DFT results

| Crystal | Case | Theory | Bader charge of the reacting Zr atom at the transition state [e] | Bader charge of the reacting O atom at the transition state [e] | Bader charge of the reacting C atom at the transition state [e] | Bader charge of the reacting F atom at the transition state [e] |
|---|---|---|---|---|---|---|
| bare monoclinic ZrO2(-111) | etch step CF4(g) → CF3 (on 1 O) + F (on 1 Zr) (CF4 breaking its C-F bond), 1.33 nm² cell | r2SCAN+rVV10 | 2.72 | -1.13 | 2.38 | -0.63 |